DFT results

1. tetragonal Ti₂VAu in P4₂/mmc: r²SCAN lowest q = 0 optical phonon frequency ν_opt (minus sign if imaginary) 98.05 cm⁻¹
2. monoclinic HgPtCl₆ in C2/m, -1.5% uniaxial strain along [001]: r2SCAN+D3(BJ) lowest q = 0 optical phonon frequency ν_opt (minus sign if imaginary) 47.16 cm⁻¹
3. HgZnSTe in I212121, -0.75% uniaxial strain along [001]: r²SCAN lowest q = 0 optical phonon frequency ν_opt (minus sign if imaginary) 32.07 cm⁻¹, lattice thermal conductivity at 300 K, averaged over x, y and z 1.389 W/m·K, direction-averaged lattice contribution to the thermal conductivity at 300 K with every element isotopically pure 1.400 W/m·K
4. Nb2Co in I4/mcm, +3% biaxial strain in the (110) plane, other dimensions held: HSE lowest q = 0 optical phonon frequency ν_opt (minus sign if imaginary) 101.8 cm⁻¹
5. Ra3SrSe4 in Cmmm: GGA-PBEsol lowest q = 0 optical phonon frequency ν_opt (minus sign if imaginary) 42.86 cm⁻¹, average high-frequency dielectric constant 5.387, static refractive index n(0) averaged over directions 2.321
6. orthorhombic WInO₄ in Cmmm: vdW-DF-cx lowest q = 0 optical phonon frequency ν_opt (minus sign if imaginary) 71.39 cm⁻¹
7. orthorhombic Ba₃CaTe₄ in Cmmm, -2% biaxial strain in the (001) plane: GGA-PBEsol lowest q = 0 optical phonon frequency ν_opt (minus sign if imaginary) 37.35 cm⁻¹
8. AgCdAlS3 in Cm: HSE lowest q = 0 optical phonon frequency ν_opt (minus sign if imaginary) 42.55 cm⁻¹
9. CsScSeTe in R3m: PET-MAD-S 1.6 (machine-learned potential) lowest q = 0 optical phonon frequency ν_opt (minus sign if imaginary) 53.30 cm⁻¹, lattice thermal conductivity at 300 K, averaged over x, y and z 2.004 W/m·K, κ_lat ⊥ c at 300 K 2.269 W/m·K, c-axis κ_lat at 300 K 1.473 W/m·K, direction-averaged lattice contribution to the thermal conductivity at 300 K with every element isotopically pure 2.014 W/m·K
10. tetragonal Hf₅Cd in P4/mmm, +2% uniaxial strain along [100], other dimensions held: GGA-PBEsol lowest q = 0 optical phonon frequency ν_opt (minus sign if imaginary) 50.79 cm⁻¹
11. monoclinic Pb₂CdSn₃Te₆ in C2/m: PET-MAD-S 1.6 (machine-learned potential) lowest q = 0 optical phonon frequency ν_opt (minus sign if imaginary) -25.64 cm⁻¹
12. In2Al3P2Sb3 in R3m, at 2 GPa: PET-OMat-S (machine-learned potential) lowest q = 0 optical phonon frequency ν_opt (minus sign if imaginary) 29.76 cm⁻¹
13. tetragonal zircon BiVO₄, +1.5% biaxial strain in the (001) plane: PET-OMAD-S (machine-learned potential) lowest q = 0 optical phonon frequency ν_opt (minus sign if imaginary) 69.30 cm⁻¹
14. TiMoRu3Co3 in P-4m2: SevenNet-0 (machine-learned potential) lowest q = 0 optical phonon frequency ν_opt (minus sign if imaginary) 80.69 cm⁻¹
15. PdSi2 in Pnnm: r²SCAN lowest q = 0 optical phonon frequency ν_opt (minus sign if imaginary) 69.51 cm⁻¹
16. NaFeS3 in R-3, +2% biaxial strain in the (0001) plane, other dimensions held: r²SCAN lowest q = 0 optical phonon frequency ν_opt (minus sign if imaginary) 78.26 cm⁻¹
17. trigonal Mg₂HgSSe₂ in P3m1: GGA-PBEsol lowest q = 0 optical phonon frequency ν_opt (minus sign if imaginary) 27.83 cm⁻¹
18. monoclinic Fr₂Ga₂P₂O in C2/m: GGA-PBEsol lowest q = 0 optical phonon frequency ν_opt (minus sign if imaginary) 39.41 cm⁻¹
19. In2AlN3 in P3m1, at 15 GPa: GGA-PBEsol lowest q = 0 optical phonon frequency ν_opt (minus sign if imaginary) 55.19 cm⁻¹, lattice thermal conductivity at 300 K, averaged over x, y and z 62.18 W/m·K, κ_lat ⊥ c at 300 K 72.06 W/m·K, c-axis κ_lat at 300 K 42.42 W/m·K, direction-averaged lattice contribution to the thermal conductivity at 300 K with every element isotopically pure 62.52 W/m·K
20. tetragonal Pt₂CdCu in P4/mmm: GGA-PBEsol lowest q = 0 optical phonon frequency ν_opt (minus sign if imaginary) 82.75 cm⁻¹, phonon resistivity ρph perpendicular to c at T = 300 K 4.004 μΩ-cm, phonon resistivity ρph parallel to c at T = 300 K 4.307 μΩ-cm, λe-ph 0.164, electron mean free path (EMFP) at 300 K 25.44 nm
21. orthorhombic InBiS₃ in Cmc2₁: r2SCAN+D3(BJ) lowest q = 0 optical phonon frequency ν_opt (minus sign if imaginary) 19.68 cm⁻¹
22. tetragonal YCo₂SiP in I4mm: GGA-PBEsol lowest q = 0 optical phonon frequency ν_opt (minus sign if imaginary) 177.9 cm⁻¹
23. orthorhombic CoGe₂ in Cmce, +5.4% shear strain between [001] and [100]: CHGNet 0.3.0 (machine-learned potential) lowest q = 0 optical phonon frequency ν_opt (minus sign if imaginary) 23.89 cm⁻¹
24. Ga3AlN3As in P3m1: MACE-MPA-0 (machine-learned potential) lowest q = 0 optical phonon frequency ν_opt (minus sign if imaginary) 67.41 cm⁻¹